Simulation summary

According to r2SCAN, SnB4O7 (Pmn21) has a one-dimensional r.m.s. amplitude of vibration of tin atoms at 298 K of 0.088 Å, a one-dimensional r.m.s. amplitude of vibration of boron atoms at 298 K of 0.059 Å and a one-dimensional r.m.s. amplitude of vibration of oxygen atoms at 298 K of 0.064 Å.